DFT results

With r2SCAN meta-GGA, we obtain for Ca at the Sr position in fluorite-type Cl₂Sr (on 1 of 16 sublattice sites) a substitution energy E_sub of 0.55 eV.
Calculations on N at the O position (next to 1 Ir) in Ba₂IrO₄ in I4/mmm (on 1 of 20 sublattice sites) with DFT-LDA yield a substitution energy E_sub of 4.02 eV.
Calculations on P at the Si position (site 2 of 2) in ordered Ge₀.₇₅Si₀.₂₅ in P3m1 (on 1 of 8 sublattice sites) with vdW-DF-cx (remark: doubtful: it includes the strain energy of another functional's geometry) yield a substitution energy E_sub of 0.37 eV.
With MACE-MPA-0 (machine-learned potential), we obtain for Pb at the Al position in ordered In₀.₇₅Al₀.₂₅P in P4̄2m ((001)-oriented, in-plane biaxial strain of -2.4%, 1 of 4 sites doped) a substitution energy E_sub of 2.31 eV.
With DFT (PBEsol), we obtain for Zn at the Al position in ordered Ga₀.₅Al₀.₅Sb in R3m (on 1 of 7 sublattice sites) a substitution energy E_sub of 0.55 eV.
With DFT (PBE), we obtain for As at the Si position (site 9 of 9) in ordered Ge₀.₁Si₀.₉ in R3m (on 1 of 36 sublattice sites) (remark: doubtful: it includes the strain energy of another functional's geometry) a substitution energy E_sub of 0.42 eV.
With DFT (PBE), we obtain for As substituting for P in LiPF6 in R-3 (under +3% of biaxial strain in the (0001) plane (on the ordered crystal's own axes), 1 in 4) (remark: doubtful) a substitution energy E_sub of 2.84 eV.
With optB86b-vdW, we obtain for Zn at the Si position (site 2 of 2) in Ni₁₆Si₇V₆ G-phase (on 1 of 7 sublattice sites) (remark: doubtful: it includes the strain energy of another functional's geometry) a substitution energy E_sub of 2.15 eV.
Calculations on C at the N position (next to 3 Ti and 3 W) in N₄TaTi₂W in P3m1 (on 1 of 16 sublattice sites) with WC (remark: doubtful: it includes the strain energy of another functional's geometry) yield a substitution energy E_sub of 1.62 eV.
With DFT (PBEsol), we obtain for C substituting for N in γ-Ge3N4 in Fd-3m (1 in 16) a substitution energy E_sub of 3.26 eV.
With DFT (PBEsol), we obtain for Co at the Cu position in CuGa₃La in I4mm (on 1 of 5 sublattice sites) (remark: doubtful) a substitution energy E_sub of 0.21 eV.
With DFT (PBE), we obtain for Ga at the Sn position in ordered Sn₀.₂₅Si₀.₇₅ in P4̄m2 (on 1 of 8 sublattice sites) (remark: doubtful) a substitution energy E_sub of -0.11 eV.
Calculations on Al at the Sc position in LuO₃Sc in P3m1 (on 1 of 6 sublattice sites) with MACE-MPA-0 (machine-learned potential) yield a substitution energy E_sub of 1.76 eV.
Calculations on Pb substituting for In in InGaMgO4 in R3m (1 in 4) with PBE+D3(BJ) (remark: doubtful: it includes the strain energy of another functional's geometry) yield a substitution energy E_sub of 2.17 eV.
Calculations on vanadium at the W position (6-fold site) in CdO₈W₂Zn in P2 (on 1 of 4 sublattice sites) with AM05 (remark: doubtful: it includes the strain energy of another functional's geometry) yield a substitution energy E_sub of 1.70 eV.
Calculations on Sn at the Sb position in famatinite Cu₃S₄Sb (on 1 of 4 sublattice sites) with PET-MAD-S 1.6 (machine-learned potential) yield a substitution energy E_sub of -1.06 eV.
With PET-MAD-S 1.6 (machine-learned potential), we obtain for substitutional Cd in Au in Im3̄m (on 1 of 32 sublattice sites) a substitution energy E_sub of -0.50 eV.
With DFT (PBEsol), we obtain for In at the Se position in MgO₅Se₂ in Pbcn (on 1 of 8 sublattice sites) a substitution energy E_sub of 0.78 eV.
With PBE+D3(BJ), we obtain for Cl at the S position in HfSTe in P6̄m2 (on 1 of 8 sublattice sites) a substitution energy E_sub of -0.40 eV.
With PET-OMat-S (machine-learned potential), we obtain for As at the Se position in ISbSe in Pnma (on 1 of 8 sublattice sites) (remark: doubtful: it includes the strain energy of another functional's geometry) a substitution energy E_sub of 1.07 eV.
Calculations on P at the N position in MoN₂V in P3̄m1 (on 1 of 18 sublattice sites) with DFT (PBEsol) yield a substitution energy E_sub of 2.88 eV.
With r2SCAN meta-GGA, we obtain for Cd at the Ag position in AgMg₂Zn in Fm3̄m (on 1 of 8 sublattice sites) (remark: doubtful) a substitution energy E_sub of 0.33 eV.
With r2SCAN+rVV10, we obtain for Sb at the Si position (site 8 of 9) in ordered Ge₀.₂₅Si₀.₇₅ in P3m1 (on 1 of 27 sublattice sites) (remark: doubtful: it includes the strain energy of another functional's geometry) a substitution energy E_sub of 1.14 eV.
With r2SCAN meta-GGA, we obtain for Al substituting for As in NbSiAs in P4/nmm (1 in 8) a substitution energy E_sub of 0.89 eV.